Simulation summary

Pb2SnSSe2 in P-3m1, (11-20) surface, 4.2 Å film by r2SCAN => mean distance to the nearest neighbour 2.725 Å, distance between the film's outermost nuclei 2.134 Å, shortest distance between two atoms 2.724 Å
hexagonal Cr2W in #194, (10-10)-oriented surface, film 8.2 angstroms in thickness by r2SCAN => mean distance to the nearest neighbour 2.365 Å, distance between the film's outermost nuclei 7.027 Å, shortest distance between two atoms 2.015 Å
tetragonal Sn2Ru in #140, (100)-oriented surface, film 12.7 angstroms in thickness by r2SCAN => mean distance to the nearest neighbour 2.691 Å, distance between the film's outermost nuclei 11.77 Å, shortest distance between two atoms 2.622 Å
rhombohedral Al3CuTi4 in #160, (11-20)-oriented surface, film 4.3 angstroms in thickness by r2SCAN => mean distance to the nearest neighbour 2.576 Å, distance between the film's outermost nuclei 2.775 Å, shortest distance between two atoms 2.303 Å
tetragonal Sn4Cu in #125, (101)-oriented surface, film 8.6 angstroms in thickness by r2SCAN => mean distance to the nearest neighbour 2.664 Å, distance between the film's outermost nuclei 6.745 Å, shortest distance between two atoms 2.603 Å
orthorhombic Sn2Ta in #70, (010)-oriented surface, film 9.8 angstroms in thickness by r2SCAN => mean distance to the nearest neighbour 2.801 Å, distance between the film's outermost nuclei 8.563 Å, shortest distance between two atoms 2.691 Å
monoclinic ordered In0.25Al0.75P in #8, (010)-oriented surface, film 3.9 angstroms in thickness by HSE06 => mean distance to the nearest neighbour 2.317 Å, distance between the film's outermost nuclei 2.713 Å, shortest distance between two atoms 2.293 Å
trigonal Cu2Rh in #164, (0001)-oriented surface, film 12.5 angstroms in thickness by r2SCAN => mean distance to the nearest neighbour 2.566 Å, distance between the film's outermost nuclei 10.51 Å, shortest distance between two atoms 2.500 Å
HfTa2Nb2, (0001) film, about 10 Å thick (on the ordered crystal's own axes), with Ti for the outermost Ta by PBEsol => mean distance to the nearest neighbour 2.651 Å, height between the outermost atoms 7.963 Å, distance from a replaced site to the nearest atom of the rest of the film 2.605 Å
tetragonal PbCa in #123, (110)-oriented surface, film 12.6 angstroms in thickness by r2SCAN => mean distance to the nearest neighbour 3.414 Å, distance between the film's outermost nuclei 10.41 Å, shortest distance between two atoms 3.402 Å
rhombohedral Al2Cu2Ag3 in #160, (11-20)-oriented surface, film 5.6 angstroms in thickness by r2SCAN => mean distance to the nearest neighbour 2.534 Å, distance between the film's outermost nuclei 4.220 Å, shortest distance between two atoms 2.407 Å
monoclinic Nb3Ta8 in #12, (110)-oriented surface, film 8.9 angstroms in thickness by r2SCAN => mean distance to the nearest neighbour 2.728 Å, distance between the film's outermost nuclei 7.858 Å, shortest distance between two atoms 2.627 Å
Ti3Co2Cu in P-3m1, (10-10) surface, 14.5 Å film by PBEsol => mean distance to the nearest neighbour 2.423 Å, distance between the film's outermost nuclei 13.00 Å, shortest distance between two atoms 2.193 Å
tetragonal TiRb2Cl4Br2 in #139, (100)-oriented surface, film 10.7 angstroms in thickness by HSE06 => mean distance to the nearest neighbour 2.629 Å, distance between the film's outermost nuclei 10.57 Å, shortest distance between two atoms 2.291 Å
tetragonal Pt5TiMg4 in #123, (110)-oriented surface, film 4.1 angstroms in thickness by r2SCAN => mean distance to the nearest neighbour 2.667 Å, distance between the film's outermost nuclei 2.487 Å, shortest distance between two atoms 2.586 Å
YTaN2O in Pmc21, (110) surface, 6.3 Å film by HSE06 => mean distance to the nearest neighbour 1.997 Å, distance between the film's outermost nuclei 6.578 Å, shortest distance between two atoms 1.852 Å
rhombohedral CuO2 in #166, isolated sheet, layer count 4 by r²SCAN+D3(BJ) => mean distance to the nearest neighbour 1.916 Å, height between the outermost atoms 13.87 Å, mean spacing of the layers 4.003 Å
monoclinic GaNaAs in #12, (001)-oriented surface, film 21.3 angstroms in thickness by HSE06 => mean distance to the nearest neighbour 2.662 Å, distance between the film's outermost nuclei 19.00 Å, shortest distance between two atoms 2.517 Å
cubic AlMn2W in #225, (110)-oriented surface, film 6.2 angstroms in thickness by PBEsol => mean distance to the nearest neighbour 2.493 Å, distance between the film's outermost nuclei 4.516 Å, shortest distance between two atoms 2.476 Å
tetragonal SnCdNaKS4 in #82, (100)-oriented surface, film 17.4 angstroms in thickness by HSE06 => mean distance to the nearest neighbour 2.555 Å, distance between the film's outermost nuclei 16.63 Å, shortest distance between two atoms 2.314 Å
monoclinic BaSi2 in #12, (010)-oriented surface, film 4.2 angstroms in thickness by PBEsol => mean distance to the nearest neighbour 2.606 Å, distance between the film's outermost nuclei 2.750 Å, shortest distance between two atoms 2.279 Å
monoclinic Al6CuNi2Rh3 in #12, (001)-oriented surface, film 6.2 angstroms in thickness by r2SCAN => mean distance to the nearest neighbour 2.499 Å, distance between the film's outermost nuclei 4.411 Å, shortest distance between two atoms 2.440 Å
AgBO2 in I-42d, (110) surface, 4.9 Å film by r2SCAN => mean distance to the nearest neighbour 1.627 Å, distance between the film's outermost nuclei 4.293 Å, shortest distance between two atoms 1.349 Å
Ga2S2Te in R-3m, sheet, 2 layers by r²SCAN+D3(BJ) => mean distance to the nearest neighbour 2.484 Å, height between the outermost atoms 15.63 Å, mean spacing of the layers 9.328 Å